Calculated properties

Task: estimate the PET-OMAD-S (machine-learned potential) result for AgCu₅ (#65) (remark: without LO-TO splitting).
Answer: ω_max(Γ) 237 1/cm

Task: estimate the PET-OMat-S (machine-learned potential) result for CaRhSb2 (R3m) (remark: without LO-TO splitting).
Answer: ω_max(Γ) 188 1/cm

Q: What does PET-MAD-S 1.6 (machine-learned potential) give for Sc₄ZnZr (#123) (remark: without LO-TO splitting)?
A: The ω_max(Γ) is 202 1/cm.

Q: What does EAM (force field) give for Au₂Cu₄Pt₃ (#12) (remark: without LO-TO splitting)?
A: The ω_max(Γ) is 213 1/cm.

Q: What does GGA-PBEsol give for Au₄PtSc₅ (#123) (remark: without LO-TO splitting)?
A: The ω_max(Γ) is 267 1/cm.

Q: What does GGA-PBEsol give for Ta9Nb2 (C2/m) (remark: without LO-TO splitting)?
A: The ω_max(Γ) is 182 1/cm.

Q: What does GGA-PBEsol give for Al₃GaP₂Sb₂ (#8) (remark: without LO-TO splitting)?
A: The ω_max(Γ) is 423 1/cm.

Q: What does PET-OMat-S (machine-learned potential) give for Al₂CaGa₂ (#129) (remark: without LO-TO splitting)?
A: The ω_max(Γ) is 336 1/cm.

Task: estimate the GGA-PBEsol result for F₈Zn₂Zr (#12) (remark: without LO-TO splitting).
Answer: ω_max(Γ) 616 1/cm

Q: What does GGA-PBEsol give for CoPt3 (I4/mmm) (remark: without LO-TO splitting)?
A: The ω_max(Γ) is 204 1/cm.

Task: estimate the GGA-PBEsol result for Ni4Cu3 (I4/mmm) (remark: without LO-TO splitting).
Answer: ω_max(Γ) 291 1/cm

Task: estimate the GGA-PBEsol result for Hf5RuRh4 (P4/mmm) (remark: without LO-TO splitting).
Answer: ω_max(Γ) 185 1/cm

Task: estimate the GGA-PBEsol result for WVO4 (P-421m) (remark: without LO-TO splitting).
Answer: ω_max(Γ) 767 1/cm

Q: What does PET-OMat-S (machine-learned potential) give for FeIr₂Rh (#119) (remark: without LO-TO splitting)?
A: The ω_max(Γ) is 218 1/cm.

Task: estimate the GGA-PBEsol result for Rh₂Sc₃ (#164) (remark: without LO-TO splitting).
Answer: ω_max(Γ) 238 1/cm

Task: estimate the GGA-PBEsol result for Al₆As₅P (#8) (remark: without LO-TO splitting).
Answer: ω_max(Γ) 407 1/cm

Task: estimate the SevenNet-0 (machine-learned potential) result for CoIrNb (#194) (remark: without LO-TO splitting).
Answer: ω_max(Γ) 128 1/cm

Task: estimate the EAM (force field) result for Ta5Mo2 (I4/mmm) (remark: without LO-TO splitting).
Answer: ω_max(Γ) 205 1/cm

Task: estimate the SevenNet-0 (machine-learned potential) result for CCaFO₃Rb (#187) (remark: without LO-TO splitting).
Answer: ω_max(Γ) 1409 1/cm

Q: What does GGA-PBEsol give for Ni4Cu5 (I4/mmm) (remark: without LO-TO splitting)?
A: The ω_max(Γ) is 267 1/cm.

Task: estimate the PET-OMat-S (machine-learned potential) result for Ni₂Si₆Ti (#164) (remark: without LO-TO splitting).
Answer: ω_max(Γ) 388 1/cm

Q: What does GGA-PBEsol give for GaPt₈ (#139) (remark: without LO-TO splitting)?
A: The ω_max(Γ) is 182 1/cm.

Task: estimate the GGA-PBEsol result for NbW3 (Fm-3m) (remark: without LO-TO splitting).
Answer: ω_max(Γ) 246 1/cm

Q: What does PET-MAD-S 1.6 (machine-learned potential) give for Hg₂MgSeTe₂ (#8) (remark: without LO-TO splitting)?
A: The ω_max(Γ) is 273 1/cm.